DFT results

reaction RuCp2* → Ru(Cp)* + (Cp)* on Ru(10-15) precovered with 8.9 CO per nm², lateral cell area: 1.69 nm² by r2SCAN+rVV10//rev-vdW-DF2 (remark: the same calculation in rev-vdW-DF2 missed its lab check on clean surfaces' barriers; the saddle has no imaginary mode on a rigid slab) -> TS energy shift, covered minus clean surface, gas-referenced 2.46 eV